First-principles data

| formula | functional | result |
|---|---|---|
| crystal of InAs grown at anion share 1 and a temperature of 700 °C, with zinc doping of 10^20 per cm³ | VASP (PBEsol with hybrid band edges) | log10 of the holes per cm³ 19.42; log10 of the solubility per cm³ 19.68; supersaturation 0.0524 eV |
| WSe2, doped with 10^17.1 cm⁻³ Nb, grown at 600 °C with anion share 0.3 and 10^−3.5 bar of hydrogen, annealed at 425 °C | Our DFT code (r2SCAN) | log10 of the holes per cm³ 17.02; supersaturation -1.15 eV |
| Ge, doped with 10^20.08 cm⁻³ Ga, grown at 800 °C | HSE (25% exact exchange in Si, 33% in Ge) defect energies in mass action | log10 of the holes per cm³ 20.08; supersaturation -0.384 eV |
| Si, doped with 10^20 cm⁻³ B, grown at 1200 °C with 10^−2.5 bar of hydrogen, annealed at 400 °C | Our DFT code (r2SCAN) | log10 of the holes per cm³ 20.00; supersaturation -0.0717 eV |
| SnSe, doped with 10^19.08 cm⁻³ Na, grown at 570 °C with anion share 1 | VASP (PBEsol with hybrid band edges) | log10 of the holes per cm³ 19.44; log10 of the compensating charge per cm³ 14.88; supersaturation -0.354 eV |
| Si with 35% Ge, doped with 10^16.7 cm⁻³ Al, grown at 600 °C with 10^−1 bar of hydrogen, annealed at 300 °C | VASP (PBEsol with hybrid band edges) | log10 of the holes per cm³ 16.69; supersaturation -0.484 eV |
| CuI:Se (20% CuBr, [Se] = 10^16.5 cm⁻³, growth temperature 350 °C, anion share 0.55) | VASP (PBEsol with hybrid band edges) | log10 of the holes per cm³ 18.51; log10 of the compensating charge per cm³ 18.6; log10 of the solubility per cm³ 17.91; supersaturation -0.0883 eV |
| carbon-doped GaAs with a dopant concentration of 10^20.7 cm⁻³, annealed at 550 °C after growth at 720 °C, an anion share of 0.75 and a hydrogen pressure of 10^−1 bar | VASP (PBEsol) | log10 of the holes per cm³ 19.46; acceptor level 0.0202 eV; log10 of the compensating charge per cm³ 20.2; supersaturation 1.84 eV |
| crystal of GaAs grown at anion share 0.5 and a temperature of 875 °C, with cadmium doping of 10^16.1 per cm³ | Our DFT code (r2SCAN) | log10 of the holes per cm³ 16.10; supersaturation -1.25 eV |
| InP, doped with 10^16.72 cm⁻³ Zn, grown at 850 °C with anion share 0.48 | HSE (33% exact exchange) defect energies in mass action | log10 of the holes per cm³ 16.71; log10 of the solubility per cm³ 19.36; supersaturation -0.839 eV |
| as-grown Si:Ga (Ga concentration 10^20.3 cm⁻³, growth at 850 °C) | HSE (25% exact exchange in Si, 33% in Ge) defect energies in mass action | log10 of the holes per cm³ 20.30; supersaturation 0.438 eV |
| GaSb doped to 10^19.5 cm⁻³ with zinc, grown at 700 °C in 10^−1 bar of hydrogen with the anion chemical potential a fraction 1 of the way from the anion-poor to the anion-rich limit, and subsequently annealed at 400 °C | VASP (PBEsol) | log10 of the holes per cm³ 19.55; log10 of the compensating charge per cm³ 15.1; log10 of the solubility per cm³ 20.81; supersaturation -0.792 eV |